| Crystal | Symmetry | Case | Functional | Ionization energy [eV] |
|---|---|---|---|---|
| GeSc2SeTe3(100) | Imm2 | 14.5 Å thick layer | DFT-PBE | 4.76 |